Computed values

InFe2O [I41/amd, #141] by CHGNet 0.3.0 (machine-learned potential) (remark: not the ground state; without LO-TO splitting) => top optical phonon 647 cm⁻¹
AgPt4Eu [F-43m, #216] by PET-OMat-S (machine-learned potential) (remark: not the ground state; without LO-TO splitting) => top optical phonon 221 cm⁻¹